formula & space group & method & remark & result & experiment \\
\hline
monoclinic Rb2CoI4 & No. 11 & HSE06 & - & ε∞ 3.24; refractive index n 1.80; birefringence δ 0.026; electronic zero-frequency reflectivity R(0) 0.082; electronic part of the polarisability (αel) 30.1 Å³ per formula unit & - \\
K2TaCl6 & Fm-3m & PBEsol+U & has imaginary modes & ε∞ 3.30; refractive index n 1.82; birefringence δ 0.000; electronic zero-frequency reflectivity R(0) 0.084; electronic part of the polarisability (αel) 25.1 Å³ per formula unit; max. polar LO freq. 327 cm-1 & K2TaCl6 (phase not stated): refractive index 1.789 \\
hexagonal InGa3Se4 & No. 186 & r2SCAN and r2SCAN+rVV10 & - & ε∞ 6.97; ionic dielectric constant 2.22; refractive index n 2.64; birefringence δ 0.267; electronic zero-frequency reflectivity R(0) 0.203; electronic part of the polarisability (αel) 32.7 Å³ per formula unit & - \\
hexagonal SrGa3Al9O19 & No. 194 & HSE06 & - & ε∞ 3.21; refractive index n 1.79; birefringence δ 0.012; electronic zero-frequency reflectivity R(0) 0.081; electronic part of the polarisability (αel) 30.7 Å³ per formula unit & - \\
Ag2ZnF4 & Pbam & r²SCAN & - & ε∞ 3.22; ionic dielectric constant 6.58; refractive index n 1.79; birefringence δ 0.017; electronic zero-frequency reflectivity R(0) 0.081; electronic part of the polarisability (αel) 9.33 Å³ per formula unit & - \\
triclinic La2MgMoO6 & No. 2 & HSE06 & - & ε∞ 4.62; refractive index n 2.15; birefringence δ 0.064; electronic zero-frequency reflectivity R(0) 0.133; electronic part of the polarisability (αel) 16.6 Å³ per formula unit & - \\
monoclinic CaAgScS3 & No. 11 & r²SCAN & - & ε∞ 6.83; ionic dielectric constant 15.0; refractive index n 2.61; birefringence δ 0.155; electronic zero-frequency reflectivity R(0) 0.199; electronic part of the polarisability (αel) 19.4 Å³ per formula unit & - \\
AlTe & P63/mmc & HSE06 & - & ε∞ 6.99; refractive index n 2.64; birefringence δ 0.364; electronic zero-frequency reflectivity R(0) 0.203; electronic part of the polarisability (αel) 9.97 Å³ per formula unit & - \\